Calculated properties

LAK on r2SCAN geometries run on amorphous multicomponent oxide with In, Ga and Zn cations in a mole ratio of 2:3:1, hydroxyl's H at interstitial H (charge -1; with two electrons trapped on metals) (remark: such values missed their lab check, which had only other elements; a learned potential made the glass; some sites may ionize in a larger cell; some sites aren't minima in HSE06; some sites include a lasting rearrangement of the glass; most sites are probably less stable than at charge +1) finished: size of the quadrupole coupling C_Q of ²H (mean over the 4 sites where its O is bonded to 2 In and 1 Zn) = 0.199 MHz, size of the quadrupole coupling C_Q of ²H (mean over the 3 sites where its O is bonded to 3 In) = 0.238 MHz, size of the quadrupole coupling C_Q of ²H (mean over the 7 sites where its O is bonded to 1 In and 1 Ga) = 0.176 MHz, size of the quadrupole coupling C_Q of ²H (mean over the 3 sites where its O is bonded to 1 In and 1 Zn) = 0.257 MHz